Computed values

PBEsol predicts that CoPd [Pmmn] (biaxially strained by +1.5% in the (010) plane) has a lattice constant a of 2.676 Å, a lattice constant b of 3.466 Å, a lattice constant c of 5.506 Å, a density of 10.75 g/cm³, a mean distance to the nearest neighbour of 2.491 Å and a shortest distance from Co to its first shell of neighbours of 2.462 Å.
PBE gives Mn6PbCSn3 [P63/mmc] a lattice constant a of 5.418 Å and a lattice constant c of 13.92 Å.
PBEsol predicts that Si6CGe5 [P3m1] (biaxially strained by +3% in the (0001) plane) has a lattice constant a of 3.920 Å, a lattice constant c of 18.49 Å, a density of 3.669 g/cm³, a mean distance to the nearest neighbour of 2.310 Å, a shortest distance from Si to its first shell of neighbours of 1.895 Å and a longest distance from Si to its first shell of neighbours of 2.407 Å.
LDA predicts that TaV2W3 [Cmmm] has a lattice constant a of 3.101 Å, a lattice constant b of 4.449 Å, a lattice constant c of 12.88 Å, a density of 15.59 g/cm³, a mean distance to the nearest neighbour of 2.606 Å and a shortest distance from V to its first shell of neighbours of 2.585 Å.